{"formula": "Ce2At3Br3", "sg": "P-6", "xc": "r²SCAN+rVV10", "conduction-band density-of-states effective mass [m₀]": 42, "conduction-band effective DOS at 300 K [cm⁻³]": 6.9e+21, "CB1–CB2 separation within the CBM spin channel [eV]": 0.00, "m*_DOS,h [m₀]": 28, "effective density of states in the valence band at 300 K [cm⁻³]": 3.7e+21, "E(VB) − E(VB−1) in the spin channel of the valence-band maximum [eV]": 0.00}
{"formula": "MgIn2S4", "sg": "R-3m", "xc": "r²SCAN+rVV10 shifted to the HSE06 gap", "refractive index for 589 nm light polarised normal to the c axis": 2.43, "index of refraction along c at a wavelength of 589 nm": 2.61}
{"formula": "tetragonal Ag2 Au2 Ba1", "sg": "I4/mmm", "xc": "r2SCAN", "volume per atom [Å³ per atom]": 24.2}
{"formula": "orthorhombic Ba2 Mn1 S5 Zr1", "sg": "Cmc2_1", "xc": "HSE06", "calculated minimum direct energy gap [eV]": 1.75}